Simulation summary

NbW$_2$Mo in P2/m (+2% biaxial strain in the (001) plane) was studied in SevenNet-0 (machine-learned potential), where its volume equals 16.8 Å³ per atom.
MnFe$_2$ in P$\bar{3}$m1 (-1.5% biaxial strain in the (0001) plane) was studied in DFT-r2SCAN, where its volume equals 9.9 Å³ per atom.
9R-BaGeO$_3$ in R$\bar{3}$m was studied in DFT-PBE, where its volume equals 13.8 Å³ per atom.
BaAlGe in P$\bar{6}$m2 was studied in PBE+D3(BJ), where its volume equals 27.7 Å³ per atom.
Mg$_3$FeSi$_2$O$_8$ in Pmc2$_1$ (-1% biaxial strain in the (001) plane) was studied in DFT-PBEsol, where its volume equals 10.4 Å³ per atom.
Within EAM (force field), γ-TiAl is found to have a volume of 16.7 Å³ per atom.
Within DFT-PBEsol, Cs2SnBr3I3 in R3m is found to have a volume of 39.6 Å³ per atom.
GeSi3C3Sn in P3m1 (at 3 GPa) was studied in rev-vdW-DF2, where its volume equals 13.8 Å³ per atom.